Simulation summary

## amorphous SiO2 film surface with an areal OH density of 4.1/nm², reaction O-H* + AlMe3 → O-AlMe2* + CH4 (AlMe3 = trimethylaluminium) at a full inhibitor layer of (dimethylamino)trimethylsilane (bound by SiMe3(NMe2) + H* → SiC3H9* + C2H7N; 2.8 per nm²), less one molecule per cell,, 1.45 nm² cell
ωB97M-V//r2SCAN+rVV10 results
remark: not checked against measurements; one patch of a glass that a learned potential made; the slab has a lower form
apparent barrier (transition state vs. separated reactants): -0.26 eV
transition-state energy relative to the adsorbed state: 0.71 eV
transition-state energy difference between the inhibited and uninhibited surfaces (inhibited − uninhibited, each at its best site): 0.46 eV
E(adsorbed products) − E(separated reactants): -2.66 eV
ΔE_rxn (separated reactants → separated products): -2.45 eV